Simulation summary

SevenNet-0 (machine-learned potential) gives cubic perovskite LaAlO₃ (-2% (001) biaxial strain) an elastic strain energy of 9.812 meV per atom and an average in-plane stress (tensile positive) of -7.351 GPa.
SevenNet-0 (machine-learned potential) gives NiAs-type ScTe (-1.5% (101̄0) biaxial strain, out-of-plane dimension fixed) an elastic strain energy of 5.735 meV per atom and an average in-plane stress (tensile positive) of -2.504 GPa.
PET-OMat-S+D3(BJ) (machine-learned potential) predicts that Hf₂SnS₅Se in P3m1 (+3% (0001) biaxial strain, out-of-plane dimension fixed) has an elastic strain energy of 19.99 meV per atom and an average in-plane stress (tensile positive) of 4.439 GPa.
MS2 predicts that Zr₂Co₂Li in Immm (uniaxial [010] strain of -3%, laterally clamped) has an elastic strain energy of 8.891 meV per atom and a uniaxial stress (tension positive) of -6.225 GPa.
GGA-PBEsol predicts that AlGaS2Te in Pmm2 (+4.5% shear strain between [100] and [001]) has an elastic strain energy of 3.356 meV per atom and a shear component of the stress tensor of 0.954 GPa.
GFN1-xTB (tight binding) predicts that Ga6AlInAs7Sb in Cm (-1% uniaxial strain along [001]) has an elastic strain energy of 0.583 meV per atom and a uniaxial stress (tension positive) of -0.753 GPa.
PET-OMat-S (machine-learned potential) gives CsCl-type CoSi in Pm3̄m (under uniaxial strain of +0.5% in the [111] direction) an elastic strain energy of 0.156 meV per atom and a uniaxial stress (tension positive) of 0.965 GPa.
GGA-PBEsol predicts that PdAu2 in C2/m (-2.4% uniaxial strain along [010]) (remark: doubtful) has an elastic strain energy of 1.799 meV per atom.
MEAM (force field) gives L10 NiPt (+3% shear, axes [001] and [100]) an elastic strain energy of 3.997 meV per atom and a shear component of the stress tensor of 3.287 GPa.
PET-OMAD-S (machine-learned potential) predicts that Tl₂PdF₃Br in Amm2 (+6.75% shear, axes [001] and [100]) has an elastic strain energy of 2.153 meV per atom and a shear component of the stress tensor of 0.475 GPa.
PET-OMat-S (machine-learned potential) gives CoPt₃Ni₄ in Imm2 (+2% (100) biaxial strain) an elastic strain energy of 7.223 meV per atom and an average in-plane stress (tensile positive) of 4.312 GPa.
SCC-DFTB (tight binding) gives open-framework Si (Si24) (+3.38% shear, axes [010] and [100]) an elastic strain energy of 4.030 meV per atom and a shear component of the stress tensor of 1.736 GPa.
MACE-MPA-0 (machine-learned potential) gives ordered RuSi₀.₇₅Ge₀.₂₅ in R3 (under uniaxial strain of +1.2% in the [11̄00] direction) an elastic strain energy of 1.668 meV per atom and a uniaxial stress (tension positive) of 3.204 GPa.
PET-MAD-S 1.6 (machine-learned potential) predicts that La₃CuZrS₇ in P6₃ (+1.2% (101̄0) biaxial strain) (remark: doubtful) has an elastic strain energy of 1.665 meV per atom and an average in-plane stress (tensile positive) of 0.882 GPa.
MACE-MPA-0+D3(BJ) (machine-learned potential) predicts that Zr₂SOH₂Br₂ in Pm (+2.4% shear, axes [100] and [010]) has an elastic strain energy of 1.990 meV per atom and a shear component of the stress tensor of 1.568 GPa.
MACE-MPA-0 (machine-learned potential) gives Hf₂Ge in I4/mcm (under uniaxial strain of +1.5% in the [110] direction) an elastic strain energy of 2.772 meV per atom and a uniaxial stress (tension positive) of 3.052 GPa.
PET-OMAD-S (machine-learned potential) predicts that Ta₅Rh in Cmmm (uniaxial [100] strain of +3%, laterally clamped) has an elastic strain energy of 11.70 meV per atom and a uniaxial stress (tension positive) of 7.202 GPa.
PET-OMat-S (machine-learned potential) gives Hf2NiCu3AlGa in P3m1 (+0.75% biaxial strain in the (0001) plane) an elastic strain energy of 1.345 meV per atom and an average in-plane stress (tensile positive) of 1.909 GPa.
r²SCAN gives Na₂HgSnS₂Te₂ in Fmm2 (under uniaxial strain of +1% in the [001] direction) an elastic strain energy of 0.216 meV per atom and a uniaxial stress (tension positive) of 0.207 GPa.
CHGNet 0.3.0 (machine-learned potential) predicts that Ba₃FeTa₂O₉ in P3̄m1 (-3% (0001) biaxial strain) has an elastic strain energy of 17.26 meV per atom and an average in-plane stress (tensile positive) of -6.659 GPa.
r²SCAN gives Ga7AlAs2Sb6 in Pm (+2.4% biaxial strain in the (001) plane, other dimensions held) an elastic strain energy of 11.14 meV per atom and an average in-plane stress (tensile positive) of 2.702 GPa.
PET-OMat-S (machine-learned potential) predicts that Sc₈Fe₃RuPd₄ in I4/mmm (under uniaxial strain of -0.5% in the [001] direction) has an elastic strain energy of 0.132 meV per atom and a uniaxial stress (tension positive) of -0.510 GPa.
GGA-PBEsol gives BiInO₃ in Pna2₁ (under uniaxial strain of +1.6% in the [010] direction) an elastic strain energy of 1.263 meV per atom and a uniaxial stress (tension positive) of 1.960 GPa.
r²SCAN predicts that Au₆CuAl₂ in C2/m (+3.6% (001) biaxial strain) (remark: doubtful) has an elastic strain energy of 10.97 meV per atom and an average in-plane stress (tensile positive) of 3.208 GPa.
rVV10 predicts that CF2OS in P21/c (-1.5% biaxial strain in the (010) plane) has an elastic strain energy of 0.588 meV per atom and an average in-plane stress (tensile positive) of -0.432 GPa.
HSE06 predicts that ordered MgGeP₁.₅As₀.₅ in Pm (under uniaxial strain of -1% in the [001] direction) has an elastic strain energy of 0.590 meV per atom and a uniaxial stress (tension positive) of -0.788 GPa.
optB86b-vdW predicts that WO₃ in P4/nmm (+0.75% shear, axes [001] and [100]) has an elastic strain energy of 0.154 meV per atom and a shear component of the stress tensor of 0.442 GPa.
r²SCAN predicts that Li5HCl4 in I4/mmm (+2% uniaxial strain along [110], other dimensions held) has an elastic strain energy of 0.932 meV per atom and a uniaxial stress (tension positive) of 1.150 GPa.
r²SCAN gives B2 FeSi (+1% (111) biaxial strain) an elastic strain energy of 2.473 meV per atom and an average in-plane stress (tensile positive) of 3.858 GPa.
EAM (force field) gives PtCo₂PdNi₄ in Pmmm (under uniaxial strain of -0.5% in the [100] direction) an elastic strain energy of 0.088 meV per atom and a uniaxial stress (tension positive) of -0.459 GPa.
SevenNet-0+D3(BJ) (machine-learned potential) predicts that ordered GaTe₀.₂₅S₀.₇₅ in Pm (+1.12% shear, axes [100] and [010]) has an elastic strain energy of 0.185 meV per atom and a shear component of the stress tensor of 0.223 GPa.
rev-vdW-DF2 predicts that Ca₂PbCl₆ in P3̄1m (+1.5% (0001) biaxial strain) has an elastic strain energy of 1.778 meV per atom and an average in-plane stress (tensile positive) of 0.710 GPa.